Calculated properties

Sr4Dy4AgCu2AuTe6Se6 (Pm) was studied in r²SCAN+rVV10, where its r2SCAN-BTE κ$_{l}$ ∥ a at 300 K equals 0.38 W/(m K), its κ$_{lat}$,b (300 K, BTE, r2SCAN) equals 0.79 W/(m K), its c-axis κ$_{lat}$ at 300 K from first-principles Boltzmann transport (r²SCAN) equals 0.59 W/(m K), its phonon mean-free-path at a normalised accumulated thermal conductivity of 0.5 at 300 K (Peierls–Boltzmann equation, r²SCAN) equals 20.4 nm, its directionally averaged lattice thermal conductivity κ$_{l}$ at 300 K for a monoisotopic composition (Peierls–Boltzmann equation, r2SCAN) equals 0.59 W/(m K) and its relative weight of four-phonon processes in the scattering of heat-conducting phonons at 300 K (r2SCAN Boltzmann transport) equals 18.0 %.
Ga$_{2}$Si$_{3}$Se$_{2}$ (P$\bar{3}$m1, no. 164) (temperature: 300) was studied in r²SCAN+rVV10, where its largest principal value of the lattice thermal conductivity tensor at 300 K from r²SCAN with van der Waals interactions equals 35.2 W/(m K), its directionally averaged lattice thermal conductivity κ$_{l}$ at 300 K for a monoisotopic composition (Peierls–Boltzmann equation, r2SCAN) equals 26.01 W/(m K), its relative weight of four-phonon processes in the scattering of heat-conducting phonons at 300 K (r2SCAN Boltzmann transport) equals 8.2 %, its phonon mean-free-path at a normalised accumulated thermal conductivity of 0.5 at 300 K (Peierls–Boltzmann equation, r²SCAN) equals 156.5 nm, its r2SCAN-BTE κ$_{l}$ ∥ a at 300 K equals 35.19 W/(m K) and its κ$_{lat}$,b (300 K, BTE, r2SCAN) equals 35.19 W/(m K).
Within r²SCAN, MgV2Co3Sb3 (Imm2) is found to have an elastic shear modulus of 78 GPa and a modulus of elasticity of 198 GPa.
Within r²SCAN, TiAlYBaO$_{6}$(010) surface (Pc, no. 7) is found to have a surface energy of 1.3 J/m2.
Within DD-RSH-CAM, Be5Al6O14 (P21) is found to have a calculated excess of the smallest direct bandgap over the fundamental bandgap at the DD-RSH-CAM level of 0.03 eV.
Within r²SCAN+U, Cu$_{30}$BaO$_{16}$ (C222, no. 21) is found to have an elastic shear modulus of 7 GPa and a modulus of elasticity of 19 GPa.
BeCaSi(10$\bar{1}$3) surface (P6$_{3}$/mmc, no. 194) was studied in r²SCAN, where its surface energy equals 1.2 J/m2.
Within r²SCAN, YCF (C2/m) (spin-orbit: if heavy) is found to have a r2SCAN electron-phonon resistivity at 300 K in the lowest-resistivity direction, including any SOC correction of 12.60 μΩ·cm, a maximum-to-minimum directional resistivity ratio from r2SCAN with any spin-orbit coupling correction of 81.34, an electrical resistivity due to phonon scattering at 77 K in the Ziman approximation, using r2SCAN with any correction for spin-orbit interaction of 4.44 μΩ·cm, a d ln ρ$_{e}$-ph/dT at T = 300 K (r2SCAN, SOC-corrected where applicable) of 0.381 % per K, an electron transport relaxation time τ$_{tr}$ at 300 K (Drude model, r2SCAN, incl. any SOC correction) of 9.0 fs and a ħω_p (r²SCAN) of 4.34 eV.
AlZrAs (P4/nmm, no. 129) was studied in r²SCAN, where its bulk modulus B$_{0}$ equals 84 GPa.
Zr(11$\bar{2}$3) surface (R$\bar{3}$m, no. 166) was studied in r²SCAN+D4, where its WF equals 3.3 eV. When Zr (P63/mmc) is measured, the work function is 4.21 eV (polycrystal, thermionic).
Within r²SCAN, Al$_{2}$Zn$_{2}$Y$_{3}$Si$_{4}$ (P6$_{3}$/mmc, no. 194) is found to have an average volume per atom of 20 A^3/atom.
Within r²SCAN, MgAlSiP3 (Cm) is found to have a volumetric mass density of 2.29 g/cm3, a decomposition energy ΔE$_{d}$ (compound minus competing phases) of 35 meV atom⁻¹ and an atomization energy per atom of 3.92 eV atom⁻¹.